Simulation summary

trigonal ordered Ge0.0625Si0.9375 (space group P3m1), neutral vacant Si site (VSi) (site 12 of 15), supercell of 48 atoms, under germanium-rich conditions by MACE-MPA-0 (machine-learned potential) -> formation energy 2.19 eV